Computed values

ZnO, Zn vacancy neighboring a H interstitial, charge 0, spin 1/2, about C1 symmetry, nucleus: Zn with 4 O at 1.94 to 2.00 Å, 2.0 Å from the atom with the most spin, the higher in isotropic coupling's size of 2 such | PBEsol on HSE06 geometries (remark: the isotropic part lacks core polarization) | ⁶⁷Zn isotropic hyperfine interaction A_iso: -13.1 MHz | ⁶⁷Zn dipolar hyperfine coupling T (A∥ = a_iso + 2T): -2.13 MHz
InGaZnO₄ (P2/m, #10), Al on the Ga site neighboring the Zn vacancy, Ga and Zn ordered in rows, charge -1, spin 1/2, about C1 symmetry, nucleus: Zn with 4 O at 1.97 to 1.99 Å, 1.99 Å from the atom with the most spin | r2SCAN on HSE06 geometries (remark: this charge is never the stable one; the isotropic part lacks core polarization) | ⁶⁷Zn isotropic hyperfine interaction A_iso: -16.5 MHz | ⁶⁷Zn dipolar hyperfine coupling T (A∥ = a_iso + 2T): -1.64 MHz